Au2 Cu1 Sn3 (space group R3̄c, No. 167) was studied in r2SCAN+SOC, where its DOS near EF (about ±0.4 eV) equals 0.328 states/eV per atom.
Within r2SCAN+D3(BJ), a free-standing 2D crystal of As1 O4 P1 (space group Pnma, No. 62) (2-layer slab) (remark: doubtful) is found to have an electron effective mass m* of 1.09 m0.
Within GGA-PBE, the (10-10) surface of SiPb (space group P63mc) (15.3 Å film) is found to have an average nearest-neighbor distance of 2.699 Å, a vertical distance between the film's topmost and bottommost nuclei of 13.43 Å and a shortest interatomic contact of 2.653 Å.
Within SCAN, Al1 Hg1 In1 Te4 (space group C2, No. 5) (remark: doubtful: it includes the strain energy of another functional's geometry) is found to have a mixing energy relative to HgAl₂Te₄ and HgIn₂Te₄ in the I4̄ structure of -2.455 meV atom⁻¹.
The (11-20) surface of SnGe3 (space group R3m) (4.2 Å film, hydrogen-capped) was studied in MACE-MPA-0 (machine-learned potential), where its γ (relative to bulk and molecular H₂) equals 0.289 J/m².
A free-standing 2D crystal of B1 N1 (space group P6̄m2, No. 187) (1 ML) was studied in rev-vdW-DF2, where its VBM depth below vacuum equals 5.98 eV.
Within rev-vdW-DF2, the (112̄0) facet of C2 Nb1 Sc1 (space group R3̄m, No. 166) (d_slab = 6.4 Å) is found to have a vacuum work function of 3.62 eV.
Within DFT-LDA, a free-standing 2D crystal of monoclinic GaTe (2-layer slab) is found to have a VBM depth below vacuum of 5.12 eV. In experiments on GaTe (C2/m), the ionisation energy is 4.95 eV.
Ge_As (next to 3 Al and 1 In) in ordered In₀.₇₅Al₀.₂₅P₀.₅As₀.₅ (space group R3m, No. 160) (doped with 12.5% germanium) was studied in DFT-LDA (remark: doubtful), where its total spin moment per cell equals 0.115 μ_B and its max. atomic spin moment ms equals 0.010 μ_B.
Within DFT-LDA, a free-standing 2D crystal of ordered In₀.₂₅Ga₀.₇₅Se (space group Cm, No. 8) (1 ML) (remark: doubtful) is found to have a VBM depth below vacuum of 6.10 eV.
Within PET-OMAD-S (machine-learned potential), Bi3 Cu4 S8 Sb1 (space group Pm, No. 6) is found to have a volume of 20.9 Å³/atom.
TiNb4AlC2 (space group P-6m2) was studied in GGA-PBEsol, where its DOS near EF (about ±0.2 eV) equals 0.797 states/eV per atom.